Calculations on Cd₄Te₃Se [P6₃mc] with bond-order (force field) yield an E_mix (ref. CdTe and CdSe, both P63mc) of 6.383 meV per atom.
Calculations on Cd₂TeSe [Pmc2₁] with bond-order (force field) yield an E_mix (ref. CdTe and CdSe, both P63mc) of 4.809 meV per atom.